First-principles data

[PBE] matlockite-type PbBrF: ρ_calc = 6.90 g/cm3, E_compound − E_competing phases = -6 meV per atom, crystal binding energy relative to isolated atoms = 3.49 eV per atom